DFT results

A surface Mo atom (bonded to 10 Mo, and to 2 C of the adsorbate; 0.1 Å above the adsorbate-free surface's top heavy atom; one of 2 alike) beside intact adsorbed Ru(EtCp)2 on clean Mo(110) surface (coverage 0.89 × 10¹⁴ cm⁻²) was studied in RPBE ΔSCF on r²SCAN+rVV10 geometries (remark: its lab check passed, but had no case like this; partly dissociated, with a bond stretched by over 18%), where its E_B(Mo 3d5/2) (E_F = 0, calibrated to one experimental line) equals 227.69 eV and its ΔBE(Mo 3d5/2) vs. the substrate peak equals -0.21 eV.
A Ga atom (bonded to 4 O; 3.90 Å from the defect) at interstitial H (charge -1; as a hydroxyl; nearest metals Ga at 2.4 Å, In at 2.6 Å, Ga at 2.6 Å, Ga at 2.9 Å and In at 3.2 Å) in amorphous In-Ga oxide (In:Ga = 1:5) was studied in DFT-r2SCAN (remark: not checked against measurements; a learned potential made the glass; metals trap two of the electrons, and in HSE06 such forms are almost never as stable as charge +1; includes a lasting rearrangement of the glass; without the cell's charged background, about 0.2 eV higher per unit of positive charge; with the core hole its sign may differ), where its initial-state chemical shift of the Ga 1s binding energy from its mean in the defect-free film equals 0.17 eV and its Ga 1s binding energy shift in the initial-state approximation, relative to the same atom without the defect equals 0.07 eV.
An O atom (bonded to 3 In and 1 Zn; 3.11 Å from the defect) at an O vacancy holding one H (charge +1; as H on metal; the missing O was bonded to 3 In and 1 Zn; nearest metals Zn at 1.8 Å, In at 2.2 Å, In at 2.3 Å, In at 2.8 Å and In at 2.9 Å) in amorphous In-Zn mixed oxide with a molar In-to-Zn ratio of 1:1 was studied in HSE06 on r²SCAN geometries (remark: such values missed their lab check; a learned potential made the glass), where its C_Q(¹⁷O) equals -3.24 MHz.
Within HSE06 at r²SCAN's lattice, the N–Se complex (N_As–Se_As) in GaAs (gallium(III) arsenide) (q = +1, point group Cs) is found to have a ⟨d(N–Ga)⟩ (defect N, 4 neighbors, 64-site cell, 1 k-point) of 2.073 Å.
Within PBEsol on r²SCAN+rVV10 geometries, free-standing GeO2 in the rutile structure (P42/mnm, (101) slab, thickness = 6 cation layers) (5 adsorbed HF per face in a 2×1 cell (46 Å²)) (remark: not checked against measurements; some molecules are loosely bound and turn easily; sensitive to the arrangement of H) is found to have a size of the vacuum-level shift from one face to the other of 0.52 eV.
An O atom (bonded to 1 In and 3 Ga at 1.93 to 2.26 Å) in amorphous In-Ga-Zn oxide (In:Ga:Zn = 1:2:1) (defect-free, quenched sample 6) was studied in DFT-r2SCAN (remark: such values missed their lab check; a learned potential made the glass), where its C_Q(¹⁷O) equals 2.15 MHz and its asymmetry parameter of the nuclear quadrupole interaction equals 0.76.
the elementary step *CH3CH2I → *CH3CHI + *H on Ir(111) in the presence of 1.9 adsorbed MeCp per nm² (surface cell area 1.61 nm²) was studied in harmonic transition-state theory on rev-vdW-DF2 (remark: this method missed its lab check on clean surfaces' barriers; the barrier may be too high, as the path starts above the reactants' lowest state), where its log10 k_f(200 °C) in s⁻¹ equals 2.4, its log10 k_f(300 °C) in s⁻¹ equals 4.2, its log10 k_f(400 °C) in s⁻¹ equals 5.4 and its log10 of the backward rate constant in site⁻¹ s⁻¹ at 300 °C and unit coverages equals 2.5.
the gas-phase abstraction Rh(MeCp)(chd) + CH3 → Rh(cyclo[CH2CHCHCHCHCH])(MeCp) + CH4 (chd: 1,3-cyclohexadiene) was studied in transition-state theory with Eckart tunneling on ωB97M-V//ωB97X-D3(BJ) (remark: not checked against measurements), where its decadic logarithm of the reaction rate constant in cm³ per molecule per second at 100 °C in the high-pressure limit equals -17.3, its decadic logarithm of the reaction rate constant in cm³ per molecule per second at 200 °C in the high-pressure limit equals -16.5, its decadic logarithm of the reaction rate constant in cm³ per molecule per second at 300 °C in the high-pressure limit equals -15.9 and its decadic logarithm of the reaction rate constant in cm³ per molecule per second at 400 °C in the high-pressure limit equals -15.5.
The recoil ejection of F from the surface of fluorinated (-111)-oriented surface of monoclinic-phase ZrO2 with fluorine at 18.0 atoms per square nanometre (topmost F, bonded to 1 surface Zr atom, initial velocity along the outward normal, 1.33 nm² supercell, T = 0 K) was studied in r²SCAN molecular dynamics (remark: not checked against measurements; from the kinematics of one elastic head-on hit from behind, so not a sputtering threshold), where its He ion energy required to give the threshold recoil in a head-on elastic collision equals 12.3 eV, its Ne ion energy required to give the threshold recoil in a head-on elastic collision equals 7.09 eV, its Ar ion energy required to give the threshold recoil in a head-on elastic collision equals 8.10 eV, its Kr ion energy required to give the threshold recoil in a head-on elastic collision equals 11.7 eV, its Xe ion energy required to give the threshold recoil in a head-on elastic collision equals 16.0 eV and its electron energy E_e required to produce the threshold recoil in a head-on elastic collision equals 58.0 keV.
the transition state for the gas-phase protolysis reaction Hf(CH3O)4 + N2H4 → Hf(NH2NH)(CH3O)3 + CH3OH (singlet PES) was studied in ωB97X-D3(BJ), where its length of the breaking Hf–O bond equals 2.27 Å, its Mayer bond index of the breaking Hf···O bond equals 0.42, its length of the breaking H–N bond equals 1.31 Å, its Mayer bond index of the breaking H···N bond equals 0.43, its forming Hf–N bond length equals 2.27 Å and its Mayer's bond order for the nascent hafnium-nitrogen bond equals 0.80.
Within DFT-PBEsol, the Ti adatom on the Si-terminated C49 TiSi2(110) surface (topmost atoms moved to the most favorable positions found, as-cut periodicity retained) (remark: the same calculation in r2SCAN missed its lab check on pure metals' adatoms; its lowest form is Si vacancy plus Ti on Si's site plus 2 × Si adatom; a lower path may exist; a lower form of the defect may exist; uses lower magnetic states in which it wasn't relaxed; another, rearranged cut of this plane is lower; this form of the face wouldn't be stable in equilibrium) is found to have an energy barrier to migration at right angles to [001] of 1.93 eV, a Q_⊥ (E_f + E_m) for diffusion perpendicular to [001], stoichiometric crystal at 300 °C of 2.14 eV and a saddle-point energy for hopping across [001], referenced to the unreconstructed defect of 1.39 eV.
cyclo[C(CC)CHCHCHCH]* + * → cyclo[C(CC)CCHCHCH]* + H* on RuAl(110) (Al/Ru-terminated) was studied in harmonic transition-state theory on optB88-vdW//rev-vdW-DF2 (remark: the same calculation in rev-vdW-DF2 missed its lab check on barriers), where its log10 k_f(200 °C) in s⁻¹ equals 7.6, its log10 k_f(300 °C) in s⁻¹ equals 8.6, its log10 k_f(400 °C) in s⁻¹ equals 9.3 and its log10 of the backward rate constant in site⁻¹ s⁻¹ at 300 °C and unit coverages equals 8.3.
A Co atom (bonded to 7 C, and to Al of the surface) of intact adsorbed CoCp(CO)2 on clean AlN(10-10) (coverage 1.08 × 10¹⁴ cm⁻²) was studied in PBEsol ΔSCF on r²SCAN+rVV10 geometries (remark: not checked against measurements; less sure for a transition metal in a compound), where its Co 2p3/2 chemical shift referenced to Co bonded to 7 C in gaseous cyclopentadienylcobalt dicarbonyl equals -0.93 eV.
C on N's site next to Mg on B's site in BN (space group F-43m) (charge +1, spin 1/2, about C1 symmetry, nucleus: Mg with 3 N at 1.86 to 1.93 Å and 1 C at 1.92 Å, part of the defect, 1.93 Å from the atom with the most spin) was studied in DFT-HSE06 (remark: probably depends on the cell's size), where its ²⁵Mg nuclear quadrupole coupling constant equals 14.5 MHz, its nuclear quadrupole coupling asymmetry η equals 0.80, its spin density integrated over the atom's Voronoi cell equals 0.018 electrons, its PAW-sphere s spin population of the atom equals -0.004 electrons, its atomic p spin population ρ_p (PAW sphere) equals 0.009 electrons and its N_d↑ − N_d↓ in the atom's PAW sphere equals 0.010 electrons.
The bound S–vacancy pair, with the vacancy on the Si site, in orthorhombic TiSi (titanium monosilicide) (space group Pnma, No. 62) (S coordinated by 7 Ti and 2 Si, vacancy formation energy included, S from H2S releasing H2, removed Si referenced to elemental Si) was studied in DFT-r2SCAN (remark: not checked against measurements), where its energy of solution ΔE_sol (ZPE not included) equals 0.54 eV and its E_sol (with ZPE) equals 0.45 eV.
K on Ru's site in amorphous Ru50Zr50 (mean over sites) was studied in RPBE on r²SCAN geometries (remark: not checked against measurements; a learned potential made the glass), where its substitutional defect formation energy (bulk K and bulk Ru reservoirs) equals 4.60 eV.
Within r²SCAN+rVV10, a surface O atom (bonded to Ga, and to Si of the adsorbate; level with the adsorbate-free surface's top heavy atom) beside the adsorbed product of the step O-H* + Si2Cl6 → O-Si(SiCl3)Cl2* + HCl (SiCl3 = trichlorosilyl) on OH-terminated GaN(0001) with H2O replacing OH on one in four of the top Ga atoms (coverage 0.95 × 10¹⁴ cm⁻²) (remark: the slab has an unscreened polarization field; the surface is metastable, as it has a lower form; the product may have lower forms) is found to have a d_O-Ga of 1.84 Å and a bond length between surface O and adsorbate Si of 1.58 Å.
Within DFT-r2SCAN, the Ni_Cu-B_i pair in cubic Cu (copper) (space group Fm-3m, No. 225) (108-site supercell, pair separation 3.13 Å, 3 common host neighbors, B coordinated by 6 Cu) is found to have a change in total relaxation volume on association of the two defects of 0.0 Å^3, a maximum displacement d_max of the host atoms of 0.16 Å, a net Bader charge of nickel of -0.04 e, a shortest Ni-Cu interatomic distance of 2.50 Å, a displacement of Ni from the ideal lattice site of 0.03 Å and a net Bader charge of boron of -0.24 e.
the polar Pca2₁ phase of HfO2 with 12.5 cat.% La and compensating vacancies on 3.12% of O sites ((111) layer under equibiaxial strain of 0%, one Hf28La4O62 special quasi-random cell, domain-wall-free switching through Pbcm with oxygen displaced across the cation layers) was studied in DFT (LDA) (remark: not checked against measurements; includes an atom's hop to another site), where its switching barrier E_b equals 189.2 meV per formula unit, its total energy change on polarization reversal with the dopant configuration frozen equals 55.6 meV per formula unit and its half the switched polarization along c equals 75.0 μC/cm².
The adsorbed product of the step O-SiHCl2* + O3 → O-SiCl2(OOOH)* (earlier: SiHCl3 binds at O-H and loses Cl as HCl) on low-cristobalite SiO2 (101) facet terminated by single silanols at 4.9/nm² (coverage 0.61 × 10¹⁴ cm⁻²) was studied in r²SCAN on r²SCAN+rVV10 geometries (remark: the product may have lower forms), where its adsorbate-induced VL shift vs. the surface before adsorption equals 0.21 eV.
Within DFT-HSE06, substitutional C on the O site in hexagonal lanthanum(III) oxide (space group P-3m1, No. 164) (charge 0, spin 1, on the O site with 6 La at a mean 2.73 Å, about C2h symmetry, nucleus: O with 4 La at 2.34 to 2.44 Å, 5.07 Å from the atom with the most spin, mean of 4 alike) is found to have a principal component of A(¹⁷O) with the smallest absolute value of -1.12 MHz, a ¹⁷O HFC principal value A_ii (second largest in magnitude) of -1.23 MHz, a ¹⁷O A-tensor eigenvalue of largest magnitude of -3.34 MHz and a core-polarization contribution to the ¹⁷O isotropic hyperfine coupling constant of 0.56 MHz.
Within HISS, C substituting for O, with H added, near the a-HfO2/a-InGaZnO4 interface (0.9 Å into the a-InGaZnO4 from interface 1) (remark: one site in one model; the passivant doesn't stay bonded at the defect; includes a wider rearrangement of the stack; an unsure charge correction; its depth differs with its charge; the same calculation in HSE06 missed its lab check) is found to have a defect level (+7/+5) above E_V of a-InGaZnO4 of 2.53 eV.
Within DFT-HSE06, interstitial Si in 4H-SiC (space group P63mc) (4H polytype, charge +1, spin 1/2, about C1 symmetry, nucleus: C with 4 Si at 1.87 to 1.90 Å, 6.64 Å from the atom with the most spin) (remark: this charge is never the stable one; probably depends on the cell's size; sensitive to the k-mesh) is found to have a spin density integrated over the atom's Voronoi cell of 0.013 electrons and a PAW-sphere s spin population of the atom of 0.004 electrons.
the reaction NH3* + F* → NH2* + HF* on Ru(0001) precovered with 13.8 O per nm² (1.02 nm² cell) was studied in r²SCAN+rVV10//rev-vdW-DF2 (remark: the same calculation in rev-vdW-DF2 missed its lab check on clean surfaces' barriers; the layer rearranges into a higher form than its reference, and a lower one may exist), where its E_a relative to separately adsorbed reactants equals 0.62 eV, its reverse activation energy relative to the separately adsorbed products equals 0.77 eV and its ΔE_a,app (covered − clean), with gas-phase reference states equals 1.70 eV.